According to SevenNet-l3i5 (machine-learned potential), MgCd$_{2}$Hg$_{3}$S$_{6}$ (magnesium cadmium mercury sulfide) (#156) has a Voigt–Reuss–Hill shear modulus of 14.90 GPa, a modulus of elasticity (Hill average) of 40.68 GPa, an elastic constant C$_{11}$ of 74.86 GPa, an elastic constant C$_{12}$ of 40.99 GPa, an elastic constant C$_{13}$ of 35.41 GPa and an elastic constant C$_{33}$ of 77.17 GPa.
According to SevenNet-l3i5 (machine-learned potential), Cd$_{2}$HgS$_{2}$Se (#156) has a Voigt–Reuss–Hill shear modulus of 14.84 GPa, a modulus of elasticity (Hill average) of 40.49 GPa, an elastic constant C$_{11}$ of 73.56 GPa, an elastic constant C$_{12}$ of 39.71 GPa, an elastic constant C$_{13}$ of 35.71 GPa and an elastic constant C$_{33}$ of 78.72 GPa.
According to SevenNet-l3i5 (machine-learned potential), intermetallic TiMo$_{2}$NbCo$_{8}$ (#156) has a Voigt–Reuss–Hill shear modulus of 71.50 GPa, a modulus of elasticity (Hill average) of 194.6 GPa, an elastic constant C$_{11}$ of 356.2 GPa, an elastic constant C$_{12}$ of 175.9 GPa, an elastic constant C$_{13}$ of 172.0 GPa and an elastic constant C$_{33}$ of 341.9 GPa.
According to Stillinger-Weber (force field), Zn$_{7}$S$_{4}$Se$_{3}$ (#160) (R3m order with 29% unlike pairs) has a Voigt–Reuss–Hill shear modulus of 31.22 GPa, a modulus of elasticity (Hill average) of 83.28 GPa, an elastic constant C$_{11}$ of 125.3 GPa, an elastic constant C$_{12}$ of 62.00 GPa, an elastic constant C$_{13}$ of 60.13 GPa and an elastic constant C$_{33}$ of 136.6 GPa.